{"formula": "surface-aminated monoclinic HfO2(001) with 3.8 × 10¹⁴ bridging NH2/cm² and 3.8 × 10¹⁴ bridging OH/cm², after adsorption of 3.8 × 10¹⁴ HCl/cm²", "case": "1.05 nm² slab cell", "xc": "r2SCAN+rVV10", "remark": "a rebuilt layer, which a real surface needn't reach; from a provisional projection; the starting surface has a lower form", "mean ICOHP of the intact N–Hf back bonds before modification, for surface N bonded to 1 H of the added atoms [eV]": -4.45, "final-state average ICOHP of the unbroken back bonds to Hf of surface N atoms having 1 added H neighbours [eV]": -3.15}